Calculated properties

rhombohedral CaCN₂ (space group R3̄m)
functional: the RPA on formation and cohesion (on r²SCAN's orbitals)
ΔEf^RPA: -0.91 eV/atom
E_coh (RPA): 5.46 eV/atom
measured: formation enthalpy -352 kJ/mol, or -0.912 eV/atom (298 K)

orthorhombic CoAsS (space group Pmn2₁)
functional: the RPA on formation and cohesion (on r²SCAN's orbitals)
remark: from ferromagnetic hcp Co and grey As
ΔEf^RPA: -0.50 eV/atom

SrPd2As2 (space group I4/mmm)
functional: the RPA on formation and cohesion (on r²SCAN's orbitals)
remark: from grey As
ΔEf^RPA: -0.81 eV/atom

hexagonal Nb₄AlC₂ (space group P6₃/mmc)
functional: the RPA on formation and cohesion (on r²SCAN's orbitals)
ΔEf^RPA: -0.60 eV/atom
E_coh (RPA): 7.07 eV/atom

trigonal BaMg₂Sb₂ (space group P3̄m1)
functional: the RPA on formation and cohesion (on r²SCAN's orbitals)
ΔEf^RPA: -0.97 eV/atom
E_coh (RPA): 2.97 eV/atom

hexagonal Li₅PS (space group P6₃/mmc)
functional: the RPA on formation and cohesion (on r²SCAN's orbitals)
ΔEf^RPA: -1.11 eV/atom
E_coh (RPA): 3.00 eV/atom

spinel ZnIn2O4 (space group Fd-3m)
functional: the RPA on formation and cohesion (on r²SCAN's orbitals)
remark: from fcc In
ΔEf^RPA: -1.81 eV/atom

MnNiSi (space group Pnma)
functional: the RPA on formation and cohesion (on r²SCAN's orbitals)
remark: from α-Mn
ΔEf^RPA: -0.429 eV/atom

half-Heusler LiMgP (space group F4̄3m)
functional: the RPA on formation and cohesion (on r²SCAN's orbitals)
ΔEf^RPA: -0.556 eV/atom
E_coh (RPA): 2.60 eV/atom

hexagonal SiP (space group P6₃/mmc)
functional: the RPA on formation and cohesion (on r²SCAN's orbitals)
ΔEf^RPA: -0.17 eV/atom
E_coh (RPA): 4.07 eV/atom
measured: SiP (Cmc21): formation enthalpy -15 kcal/mol, or -0.325 eV/atom

monoclinic Ba₂AuIn₃ (space group Cm)
functional: the RPA on formation and cohesion (on r²SCAN's orbitals)
remark: from fcc In
ΔEf^RPA: -0.565 eV/atom

hexagonal CaRu₃B₂ (space group P6/mmm)
functional: the RPA on formation and cohesion (on r²SCAN's orbitals)
ΔEf^RPA: -0.19 eV/atom
E_coh (RPA): 5.60 eV/atom

hexagonal Ti₂SnN (space group P6₃/mmc)
functional: the RPA on formation and cohesion (on r²SCAN's orbitals)
remark: from hcp Ti and white Sn
ΔEf^RPA: -1.109 eV/atom

orthorhombic V₂FeSi (space group Ama2)
functional: the RPA on formation and cohesion (on r²SCAN's orbitals)
ΔEf^RPA: -0.37 eV/atom

trigonal SrAg₂Se₂ (space group P3̄m1)
functional: the RPA on formation and cohesion (on r²SCAN's orbitals)
ΔEf^RPA: -1.02 eV/atom
E_coh (RPA): 3.37 eV/atom

antifluorite Na₂S
functional: the RPA on formation and cohesion (on r²SCAN's orbitals)
ΔEf^RPA: -1.33 eV/atom
E_coh (RPA): 2.91 eV/atom
measured: formation enthalpy -364.8 kJ/mol, or -1.26 eV/atom (298 K), cohesive energy 204.7 kcal/mol (experimental atomization energy per formula unit)